First-principles data

- Y2CoAl8 [P4/mmm]: rSCAN D(E) averaged from about 0.4 eV below to about 0.4 eV above E<sub>F</sub> 0.300 states/eV per atom
- Al6 N5 P1 [P3m1, no. 156], lattice fixed to that of Ga<sub>6</sub>N<sub>5</sub>P: AM05 D(E) averaged from about 0.4 eV below to about 0.4 eV above E<sub>F</sub> 0.067 states/eV per atom
- Pt3Fe [P4/mmm], +3.6% biaxial strain in the (001) plane, other dimensions held: PW91 D(E) averaged from about 0.4 eV below to about 0.4 eV above E<sub>F</sub> 0.993 states/eV per atom, largest local magnetic moment (spin contribution) 3.426 μB; vs expt.: unstrained Pt3Fe (Cu3Au type, Pm-3m): ordered moment = 3.3 μB (for Fe, atomically ordered, neutron diffraction)
- Mo3 S8 Ta1 [P-6m2, no. 187], -1% biaxial strain parallel to (0001): PBE+D3(BJ) D(E) averaged from about 0.4 eV below to about 0.4 eV above E<sub>F</sub> 0.174 states/eV per atom, E<sub>strain</sub> 3.319 meV atom⁻¹, mean in-plane stress σ<sub>∥</sub> (positive = tensile) -2.940 GPa